## Zr6CoSn2 (space group P-62m)
DFT-r2SCAN results
crystal density: 7.27 g/cm3
formation energy with respect to competing phases: 0 meV per atom
atomisation energy per atom: 5.49 eV per atom
density of states at the Fermi level: 0.92 per eV per atom

## monoclinic ordered ZnGeAs0.5P1.5 (space group C2)
DFT-r2SCAN results
r2SCAN-BTE κ_l ∥ a at 300 K: 27.54 W/(m·K)
phonon thermal conductivity along b at 300 K from r²SCAN Boltzmann transport calculations: 25.76 W/(m·K)
lattice thermal conductivity along the c axis at 300 K (BTE, r2SCAN): 29.72 W/(m·K)
Λ_50 at 300 K (phonon BTE, r2SCAN): 361.4 nm
κ_L (avg., isotopically pure, 300 K, r2SCAN-BTE): 29.48 W/(m·K)
4ph scattering rate Γ_4ph normalised by the total rate for heat-carrying modes at 300 K (BTE with r2SCAN force constants): 7.2 %

## monoclinic ordered Hf0.5Zr0.5Cl4 (space group P2)
r²SCAN+rVV10 results
crystal density: 3.40 g/cm3
formation energy with respect to competing phases: 0 meV per atom
atomisation energy per atom: 4.48 eV per atom

## monoclinic Sr2EuMgSi2O8 (space group P2/c), temperature: 300
DFT-r2SCAN results
remark: without scattering by spins
lattice thermal conductivity along the most conductive direction at 300 K (BTE, r2SCAN): 1.49 W/(m·K)
κ_L (avg., isotopically pure, 300 K, r2SCAN-BTE): 1.44 W/(m·K)
r2SCAN-BTE κ_l ∥ a at 300 K: 1.44 W/(m·K)
phonon thermal conductivity along b at 300 K from r²SCAN Boltzmann transport calculations: 1.44 W/(m·K)
lattice thermal conductivity along the c axis at 300 K (BTE, r2SCAN): 1.43 W/(m·K)

## tetragonal KAu8Ga14 (space group I4/mmm)
r²SCAN+rVV10 results
rigidity modulus: 16 GPa
elastic modulus (E): 46 GPa

## rhombohedral ZnIn22SnO32 (space group R3m), (10-11) surface
r²SCAN+rVV10 results
specific surface energy: 0.68 J m-2

## orthorhombic Mg2SnO4 (space group Cmmm), temperature: 300
Boltzmann equation in r²SCAN+rVV10 results
r2SCAN BTE lattice thermal conductivity at 300 K, averaged over x, y and z: 8.18 W/(m·K)
lattice thermal conductivity along the least conductive direction at 300 K (dispersion-corrected r2SCAN): 5.17 W/(m·K)
maximum-to-minimum directional phonon thermal conductivity ratio at 300 K from vdW-corrected r²SCAN: 2.6
mean phonon Γ/ω (r2SCAN+vdW, 300 K): 3.5 %
off-diagonal share of the lattice thermal conductivity at 300 K from r2SCAN Boltzmann transport: 4.57 %

## Ba2PbTiO6 (space group P4mm)
DFT-r2SCAN results
remark: or more
hole effective mass in the heaviest direction: 50 m_e